First-principles data

[r2SCAN + SOC] Pt2VGe (#51): magnetic anisotropy constant = 0.054 MJ/m³, magnetic anisotropy energy = 0.021 meV per magnetic atom
[r2SCAN + SOC] VPd9Sn2 (#123): magnetic anisotropy constant = -0.11 MJ/m³, magnetic anisotropy energy = -0.12 meV per magnetic atom
[r2SCAN + SOC] VFeCo4Ga2 (R-3m): magnetic anisotropy constant = -0.44 MJ/m³, magnetic anisotropy energy = -0.051 meV per magnetic atom
[r2SCAN + SOC] Co2Pt (#71): magnetic anisotropy constant = 6.04 MJ/m³, magnetic anisotropy energy = 0.71 meV per magnetic atom, magnetic anisotropy field = 11 T, magnetic hardness parameter = 2.05, bound on the energy product = 358 kJ/m³
[r2SCAN + SOC] Fe2Co3Ge (#164): magnetic anisotropy constant = -0.020 MJ/m³, magnetic anisotropy energy = -0.0017 meV per magnetic atom
[r2SCAN + SOC] PbGdCuSe3 (#63): magnetic anisotropy constant = 0.036 MJ/m³, magnetic anisotropy energy = 0.032 meV per magnetic atom
[r2SCAN + SOC] CaMnGe3 (P63/mmc): magnetic anisotropy constant = 0.052 MJ/m³, magnetic anisotropy energy = 0.030 meV per magnetic atom, magnetic anisotropy field = 0.41 T, magnetic hardness parameter = 0.81, bound on the energy product = 20 kJ/m³
[r2SCAN + SOC] RaLaMgRuO6 (#82): magnetic anisotropy constant = 0.20 MJ/m³, magnetic anisotropy energy = 0.16 meV per magnetic atom